Simulation summary

crystal & space group & system & functional & E$_{vac}$ − E$_{CBM}$ [eV] \\
\hline
Sr$_2$NiP$_2$O$_8$ & No. 14 & (100) surface, top layer SrO, then O, from the bulk band edges & r2SCAN+U & 1.70 \\
HfGe$_2$F$_8$ & No. 12 & (201) surface, top layer Ge, then 2 F and F, from the bulk band edges & HSE06 & 1.75 \\
WLuO$_4$Cl & No. 2 & (001) surface, top layer O, then W, from the bulk band edges & HSE06 & 4.42 \\
Zr$_2$CuNaF$_{11}$ & No. 2 & (010) surface, top layer F, then F, from the bulk band edges & r²SCAN & 6.86 \\
Cu6SnWSe8 & F-43m & (100) surface, ending in half a plane of Cu2Sn over 4 Se, from the bulk band edges & r²SCAN & 4.74 \\
C$_6$H$_3$Li$_2$N$_3$O$_7$ & No. 4 & (101) surface, top layer O, then Li and OH, from the bulk band edges & r2SCAN+rVV10 & 4.08 \\
W$_2$AgYO$_8$ & No. 12 & (11-1) surface, top layer half a plane of O, then half a plane of O and Ag, from the bulk band edges & r²SCAN & 4.41 \\
PbS$_3$ & No. 11 & (102) surface, top layer Pb (out of PbS), then S (out of PbS) and S, from the bulk band edges & r2SCAN+rVV10 & 4.12 \\